Simulation summary

| crystal | symmetry | case | functional | result |
|---|---|---|---|---|
| A-lanthanum(III) oxide | - | point defect Eu(La), substituted fraction x = 1/18 | DFT (PBEsol) | unit cell dimension a 3.899 angstrom; lattice parameter c 6.023 angstrom; ⟨d_NN⟩ (dopant site, 7-fold coordination) 2.445 angstrom; change in cell volume per atom -0.653 % |
| orthorhombic ordered Hf2.5Ti1.5Zn | No. 38 | - | DFT (PBEsol) | volume per atom 18.4 Å³ per atom |